Calculated properties

Formula  System  Theory  Remark  Mo 3d5/2 core-electron binding energy (CEBE) from EF on a scale anchored to one measured line [eV]  EB(Mo 3d5/2) − EB(substrate Mo 3d5/2) [eV]  Mo 3d5/2 core-level shift excluding final-state screening, relative to the same line of the substrate [eV]  ΔBE_final(Mo 3d5/2) vs. substrate peak [eV]
adsorbate-free Mo (110) facet  surface Mo atom (bonded to 10 Mo, and to C and Al of the adsorbate; 0.1 Å above the adsorbate-free surface's top heavy atom) beside the adsorbed product of the step AlMe2* → AlMe* + Me* (earlier: AlMe3 monomer dissociates at its bond to Me), coverage 0.89 per nm²  r2SCAN ΔSCF on r2SCAN+rVV10 geometries  its lab check passed, but had no case like this; the product may have lower forms  227.83  -0.07  0.02  -0.09